CdCuNaS$_2$ (P3m1, #156), Cd-site Al, 1 in every 9 substituted; optB88-vdW; theoretical gap between the highest occupied and lowest unoccupied levels: 0.000 eV
Ir$_3$Mo (P6$_3$/mmc, #194), Ir-site Ti, 1 in every 18 substituted; HSE; substitution energy E$_{sub}$: -0.73 eV
weberite (AlMgNa₂F₇), O on the F site (O_F) (next to 1 Al), 1 in every 28 substituted; r²SCAN+D3(BJ)-ATM; theoretical gap between the highest occupied and lowest unoccupied levels: 1.978 eV
NbZrCAs(11-20) surface (P-3m1, #164), 8.4 Å thin film; GGA-PBEsol; specific surface energy: 2.46 J/m2
Cu2Al2Se3Te (C2), Ag substituting for Cu, 12.5% Ag; HSE; a-axis lattice constant: 12.62 Å; b lattice parameter: 5.775 Å; lattice parameter c: 5.805 Å; ⟨d$_{NN}$⟩ (dopant site, 4-fold coordination): 2.647 Å; relative variation of the volume per atom: 1.536 %
Y6Al2C (Fm-3m); r²SCAN; ΔH$_f$: -0.42 eV atom⁻¹
Rh$_2$IrTi$_3$ (P4/mmm, #123); MACE-MPA-0 (machine-learned potential); K$_0$: 195 GPa
NbTaHfC$_3$ (P4mm, #99), Ta-site W (site 2 of 2), 1 in every 8 substituted; HSE; D(E) averaged from about 0.4 eV below to about 0.4 eV above E$_F$: 0.240 states/eV per atom
IrBa$_2$O$_4$(100) surface (I4/mmm, #139), 10.0 Å thin film; HSE (remark: doubtful: it includes the strain energy of another functional's geometry); specific surface energy: 0.96 J/m2
MgCd4S5 (I-4m2), (100) surface, 8.2 Å film; rSCAN; valence band maximum below the vacuum level: 6.34 eV
elpasolite CrNaK$_2$F$_6$(110) surface, 8.8 Å thin film; HSE; net spin moment: 0.30 μB per atom
Ni$_3$Mn$_2$Si (P6$_3$/mmc, #194); r²SCAN; a-axis lattice constant: 4.776 Å; lattice parameter c: 7.291 Å
Pd$_2$GdSi(100) surface (Pnma, #62), 7.3 Å thin film; GGA-PBEsol; net spin moment: 1.82 μB per atom
SnGaHf$_4$N$_2$(11-20) surface (P-6m2, #187), 6.4 Å thin film; GGA-PBEsol; theoretical bandgap: 0.00 eV
InRu$_4$Hf$_3$ (C2/m, #12); PET-OMat-S (machine-learned potential); mean atomic volume: 16.9 A^3/atom
Al$_4$Ag$_3$AuSr$_2$ (P-4m2, #115), neutral Al on the Ag site (5-fold site), calculated in a cell of 30 atoms; r²SCAN; D(E) averaged from about 0.4 eV below to about 0.4 eV above E$_F$: 0.422 states/eV per atom
Rh$_4$Cr (I4/m, #87); r²SCAN; net spin moment: 0.35 μB per atom
AlGaZnSe$_3$Te (P1, #1); HSE; theoretical largest E$_g$ near the Fermi energy: 2.562 eV; theoretical gap between the highest occupied and lowest unoccupied levels: 2.562 eV
CmCl$_3$(0001) surface (P6$_3$/m, #176), 8.2 Å thin film; PBEsol+U; largest single-site spin moment (m$_{max}$): 6.776 μB
In$_2$Sb$_2$Se$_3$Te$_3$ (P1, #1); HISS; D(E) averaged from about 0.2 eV below to about 0.2 eV above E$_F$: 0.159 states/eV per atom
Au$_6$NiMg (P4/mmm, #123), neutral Mg on the Au site (site 1 of 2), calculated in a cell of 32 atoms; HSE; D(E) averaged from about 0.4 eV below to about 0.4 eV above E$_F$: 0.296 states/eV per atom
NiCa$_6$As$_2$(10-10) surface (P-62m, #189), 13.6 Å thin film; GGA-PBEsol; E$_{vac}$ − E$_F$: 2.53 eV
Sc$_4$SbTe$_4$ (C2/m, #12), neutral Te-site vacancy (4-fold site), 27-atom supercell, elemental reference states; r²SCAN; E$_{form}$: 3.74 eV
BeZn3S2Se2 (R3m); SevenNet-0 (machine-learned potential); K$_0$: 68 GPa
Ga$_3$CuGd(100) surface (I4mm, #107), 8.2 Å thin film; HSE; net spin moment: 1.42 μB per atom
Ga$_4$Cu$_4$Sr (I4/m, #87); HSE (remark: doubtful: it includes the strain energy of another functional's geometry); ΔH$_f$: -0.21 eV atom⁻¹
CaZnSe2 (Cmmm); HSE; mean atomic volume: 30.5 A^3/atom
Li2BrI (Cm), (010) surface, 10.8 Å film; HISS; theoretical lowest direct band-gap energy E$_{dir}$: 5.874 eV
La2ScPd4Si3 (C222), As substituting for Si (5-fold site), 1 in 9; HSEsol; D(E) averaged from about 0.4 eV below to about 0.4 eV above E$_F$: 0.460 states/eV per atom
In$_2$Sb$_4$Te$_9$ (Cm, #8), 2D form, thickness of 2 layers; sX-LDA (remark: doubtful); valence band maximum below the vacuum level: 5.49 eV
SrPt2CuSi2 (P-3m1); SOGGA; D(E) averaged from about 0.4 eV below to about 0.4 eV above E$_F$: 0.351 states/eV per atom
Ag$_3$RhCa$_4$(10-10) surface (R-3m, #166), 5.8 Å thin film; HSE (remark: doubtful: it includes the strain energy of another functional's geometry); specific surface energy: 0.66 J/m2